Computed values

* MoO2Br2 on Mo(110) with 14.3 preadsorbed Al atoms per nm², 1.12 nm² cell: rev-vdW-DF2 (remark: an adsorbed state may be short-lived; it may split as it lands) net QTAIM charge on the adsorbate -3.73 e, adsorption-induced work function shift Δφ -0.01 eV, harmonic ν_max of the adsorbate 590 cm-1